full-Heusler CrCo2Al, (001)-plane biaxial strain: +1% | PET-OMat-S (machine-learned potential) | lowest optical phonon at the zone centre (negative if imaginary) 217.6 cm⁻¹
K2Mg3SnP4 (space group C222) | DFT (PBEsol) | lowest optical phonon at the zone centre (negative if imaginary) 52.56 cm⁻¹ | mean electronic relative permittivity 6.957 | mean lattice thermal conductivity at 300 K 1.311 W/(m K) | mean lattice thermal conductivity at 300 K with a single isotope of each element 1.326 W/(m K) | long-wavelength refractive index (mean over directions) 2.638